Calculated properties

Compound; Symmetry; System; Theory; Remark; Result
Si; -; hydrogen–zinc defect pair (H_i–Zn_Si), in its lowest form at each charge; HSE06; -; "change in formation energy at a hydrostatic volume change of -1.5% (charge -1, Fermi level at the valence band top) 88 meV; change in formation energy at a hydrostatic volume change of +1.5% (charge -1, Fermi level at the valence band top) -93 meV; change in formation energy at -2% biaxial strain in the (001) plane in the most favourable orientation (charge -1, Fermi level at the valence band top) 14 meV; change in formation energy at -1% strain under uniaxial stress along [110] in the most favourable orientation (charge -1, Fermi level at the valence band top) -56 meV; change in formation energy at +1% strain under uniaxial stress along [110] in the most favourable orientation (charge -1, Fermi level at the valence band top) -90 meV"
monoclinic HfO2; P21/c; Sn on Hf's site next to interstitial Cu, in its lowest form at each charge; HSE06; not checked against measurements; "change in formation energy at a hydrostatic volume change of -1.5% (charge -1, Fermi level at the valence band top) 369 meV; change in formation energy at a hydrostatic volume change of +1.5% (charge -1, Fermi level at the valence band top) -358 meV; change in formation energy at -2% biaxial strain in the (001) plane (charge -1, Fermi level at the valence band top) 641 meV; change in formation energy at +2% biaxial strain in the (001) plane (charge -1, Fermi level at the valence band top) -703 meV; change in formation energy at -1% strain under uniaxial stress along [100] (charge -1, Fermi level at the valence band top) 142 meV; change in formation energy at +1% strain under uniaxial stress along [100] (charge -1, Fermi level at the valence band top) -146 meV"
GaN; -; vacancy–sulfur defect pair (V_N–S_N), in its lowest form at each charge; HSE06; "the pair may not be bound; not checked against measurements"; "change in formation energy at a hydrostatic volume change of -1.5% (charge +2, Fermi level at the valence band top) 230 meV; change in formation energy at a hydrostatic volume change of +1.5% (charge +2, Fermi level at the valence band top) -236 meV; change in formation energy at -2% biaxial strain in the (001) plane (charge +2, Fermi level at the valence band top) 503 meV; change in formation energy at +2% biaxial strain in the (001) plane (charge +2, Fermi level at the valence band top) -293 meV; change in formation energy at -1% strain under uniaxial stress along [100] in the most favourable orientation (charge +2, Fermi level at the valence band top) 142 meV; change in formation energy at +1% strain under uniaxial stress along [100] in the most favourable orientation (charge +2, Fermi level at the valence band top) -46 meV"
zinc-blende ZnS; F-43m; Co on Zn's site, in its lowest form at each charge; HSE06; not checked against measurements; "change in formation energy at a hydrostatic volume change of -1.5% (charge -1, Fermi level at the valence band top) -26 meV; change in formation energy at a hydrostatic volume change of +1.5% (charge -1, Fermi level at the valence band top) 23 meV; change in formation energy at -2% biaxial strain in the (001) plane in the most favourable orientation (charge -1, Fermi level at the valence band top) -94 meV; change in formation energy at +2% biaxial strain in the (001) plane in the most favourable orientation (charge -1, Fermi level at the valence band top) -80 meV; change in formation energy at -1% strain under uniaxial stress along [110] in the most favourable orientation (charge -1, Fermi level at the valence band top) -54 meV; change in formation energy at +1% strain under uniaxial stress along [110] in the most favourable orientation (charge -1, Fermi level at the valence band top) -25 meV"
alpha-quartz SiO2; -; magnesium–germanium defect pair (Mg_Si–Ge_Si), in its lowest form at each charge; HSE06; not checked against measurements; "change in formation energy at a hydrostatic volume change of -1.5% (charge -2, Fermi level at the valence band top) 53 meV; change in formation energy at a hydrostatic volume change of +1.5% (charge -2, Fermi level at the valence band top) -54 meV; change in formation energy at -2% biaxial strain in the (001) plane (charge -2, Fermi level at the valence band top) 164 meV; change in formation energy at +2% biaxial strain in the (001) plane (charge -2, Fermi level at the valence band top) -189 meV; change in formation energy at -1% strain under uniaxial stress along [100] in the most favourable orientation (charge -2, Fermi level at the valence band top) 10 meV; change in formation energy at +1% strain under uniaxial stress along [100] in the most favourable orientation (charge -2, Fermi level at the valence band top) -85 meV"
4H-SiC; -; vanadium substitutional on silicon paired with a chlorine substitutional on carbon, in its lowest form at each charge; HSE06; "the spin is unsure; not checked against measurements"; "change in formation energy at a hydrostatic volume change of -1.5% (charge +1, Fermi level at the valence band top) 328 meV; change in formation energy at a hydrostatic volume change of +1.5% (charge +1, Fermi level at the valence band top) -324 meV; change in formation energy at -2% biaxial strain in the (001) plane (charge +1, Fermi level at the valence band top) 1068 meV; change in formation energy at +2% biaxial strain in the (001) plane (charge +1, Fermi level at the valence band top) -930 meV; change in formation energy at -1% strain under uniaxial stress along [100] in the most favourable orientation (charge +1, Fermi level at the valence band top) 249 meV; change in formation energy at +1% strain under uniaxial stress along [100] in the most favourable orientation (charge +1, Fermi level at the valence band top) -178 meV"